## As_Ga near the Al$_2$O$_3$/In$_{0.5}$Ga$_{0.5}$As(001) heterointerface on the cation-terminated face, In$_{0.5}$Ga$_{0.5}$As side, 0.6 Å from interface 1, i.e. the upper (001) face of In$_{0.5}$Ga$_{0.5}$As with cation termination meeting Al$_2$O$_3$
TASK results
remark: one site in one model; one charge is only metastable; the same calculation in HSE06 missed its lab check
+2/0 trap level above the In$_{0.5}$Ga$_{0.5}$As valence band edge: -0.02 eV
+1/0 trap level above the In$_{0.5}$Ga$_{0.5}$As valence band edge: -0.37 eV
0/-1 trap level above the In$_{0.5}$Ga$_{0.5}$As valence band edge: 1.77 eV
0/-2 trap level above the In$_{0.5}$Ga$_{0.5}$As valence band edge: 1.70 eV
-1/-2 trap level above the In$_{0.5}$Ga$_{0.5}$As valence band edge: 1.62 eV